Calculated properties

elemental silicon (Si), selenium–oxygen defect pair (Se(Si)–Oᵢ), charge +1, spin 1/2, about Cs symmetry, nucleus: Si with 3 Si at 2.34 Å and 1 Se at 2.43 Å, 4.22 Å from the atom with the most spin
functional: HSE06 hybrid DFT
remark: probably depends on the cell's size
net spin on the atom (in its Voronoi cell): 0.067 electrons
net s spin on the atom (in its PAW sphere): 0.001 electrons
net p spin on the atom (in its PAW sphere): 0.021 electrons
net d spin on the atom (in its PAW sphere): 0.001 electrons

4H-carborundum, fluorine substituting for carbon paired with vanadium substituting for silicon, 4H polytype, charge +1, spin 3/2, on the hexagonal site of C and the quasi-cubic site of Si, about C1 symmetry, nucleus: Si with 4 C at 1.87 to 1.89 Å, 5.31 Å from the atom with the most spin
functional: PBEsol on HSE06 geometries
remark: this charge is never the stable one; a state with opposed spins is lower; the ground state is unsure
net spin on the atom (in its Voronoi cell): 0.027 electrons

rutile tin(IV) oxide (space group P4₂/mnm), platinum substituting for tin (Pt(Sn)), charge +1, spin 1/2, about D2h symmetry, nucleus: Sn with 6 O at 2.06 to 2.11 Å, 3.73 Å from the atom with the most spin, mean of 4 alike
functional: HSE06 hybrid DFT
net spin on the atom (in its Voronoi cell): 0.000 electrons

monoclinic hafnium(IV) oxide (space group P2₁/c), bromine substituting for oxygen (Br(O)), charge +2, spin 1/2, on the O site with 3 Hf at a mean 2.08 Å, about C1 symmetry, nucleus: Hf with 7 O at 2.04 to 2.30 Å, 2.12 Å from the atom with the most spin
functional: DD-PBE0 on HSE06 geometries
remark: this charge is never the stable one
net spin on the atom (in its Voronoi cell): -0.008 electrons

HfZrO4 (space group Pc), Ta on Hf's site, polar orthorhombic phase, Hf and Zr in alternate (001) planes, charge -1, spin 1, about C1 symmetry, nucleus: Hf with 7 O at 2.05 to 2.22 Å, 3.48 Å from the atom with the most spin
functional: DD-PBE0 on HSE06 geometries
net spin on the atom (in its Voronoi cell): 0.011 electrons

monoclinic ZrO2 (space group P21/c), Nb on Zr's site next to Y on Zr's site, charge -1, spin 1/2, about C1 symmetry, nucleus: Y with 7 O at 2.18 to 2.37 Å, part of the defect, 3.33 Å from the atom with the most spin
functional: HSE06 hybrid DFT
net spin on the atom (in its Voronoi cell): 0.000 electrons

α-aluminum(III) oxide (space group R3̄c), fluorine–magnesium defect pair (F(O)–Mg(Al)), charge -1, spin 1/2, about C1 symmetry, nucleus: F with 1 Al at 1.73 Å and 1 Mg at 1.94 Å, part of the defect, 2.62 Å from the atom with the most spin
functional: HSE06 hybrid DFT
remark: this charge is never the stable one
net spin on the atom (in its Voronoi cell): 0.162 electrons
net s spin on the atom (in its PAW sphere): 0.016 electrons
net p spin on the atom (in its PAW sphere): 0.051 electrons

hexagonal lanthanum sesquioxide, yttrium substituting for lanthanum (Y(La)), charge -1, spin 1/2, about Cs symmetry, nucleus: La with 7 O at 2.32 to 2.75 Å, 3.87 Å from the atom with the most spin
functional: r²SCAN on HSE06 geometries
remark: the defect's images may have set the spin's place
net spin on the atom (in its Voronoi cell): 0.008 electrons

aluminium nitride (AlN), selenium substituting for nitrogen (Se(N)), charge 0, spin 1/2, about Cs symmetry, nucleus: Se with 4 Al at 2.28 to 2.36 Å, part of the defect, 2.36 Å from the atom with the most spin
functional: DD-PBE0 on HSE06 geometries
net spin on the atom (in its Voronoi cell): 0.000 electrons

bixbyite yttrium sesquioxide, nitrogen–vacancy defect pair (N(O)–V(Y)), charge -1, spin 1/2, on the Y site with 6 O at a mean 2.28 Å, about C1 symmetry, nucleus: Y with 6 O at 2.24 to 2.33 Å, 5.0 Å from the atom with the most spin
functional: r²SCAN on HSE06 geometries
remark: this charge is never the stable one
net spin on the atom (in its Voronoi cell): 0.001 electrons

germanium (Ge), substitutional platinum atom (Pt(Ge)), at the measured lattice, charge -1, spin 1/2, about Cs symmetry, nucleus: Ge with 4 Ge at 2.44 to 2.45 Å, 4.02 Å from the atom with the most spin, mean of 2 alike
functional: HSE06 hybrid DFT
remark: sensitive to the k-mesh
net spin on the atom (in its Voronoi cell): 0.046 electrons
net s spin on the atom (in its PAW sphere): 0.005 electrons
net p spin on the atom (in its PAW sphere): 0.019 electrons
net d spin on the atom (in its PAW sphere): 0.003 electrons